{"formula": "monoclinic HfO₂", "case": "Co_Hf, charge 0, spin 5/2, about C1 symmetry, nucleus: O with 2 Hf at 2.01 to 2.02 Å and 1 Co at 2.06 Å, 2.06 Å from the atom with the most spin", "xc": "DD-PBE0 on HSE06 geometries", "remark": "a lower, rearranged state exists", "isotropic ¹⁷O HFCC [MHz]": -10.7, "b(¹⁷O) in A∥ = a + 2b [MHz]": -4.37, "electric quadrupole interaction constant eQV_zz/h of O-17 [MHz]": -1.68, "spin density integrated over the atom's Voronoi cell [electrons]": 0.129}
{"formula": "alpha-quartz SiO2", "sg": "P3221", "case": "P on Si's site next to interstitial H, charge +1, spin 1/2, about C1 symmetry, nucleus: O with 1 P at 1.51 Å and 1 Si at 1.65 Å, 1.51 Å from the atom with the most spin", "xc": "r²SCAN on HSE06 geometries", "remark": "this charge is never the stable one; in a test radical the isotropic part was over 25% off the all-electron value", "isotropic ¹⁷O HFCC [MHz]": -63.1, "b(¹⁷O) in A∥ = a + 2b [MHz]": -19.0}